Simulation summary

1. α-cristobalite SiO2(101) with 4.9 Si-CH3 per nm², band of the rock of CH3 bonded to Si (mixed with the motion of the slab's own bonds; 16 modes per cell), 1.6 nm² per periodic cell: rev-vdW-DF2 (remark: not checked against measurements; less sure, as it couples to atoms that were held) absolute IR intensity A per cell (E-field perpendicular to the surface) 99 km/mol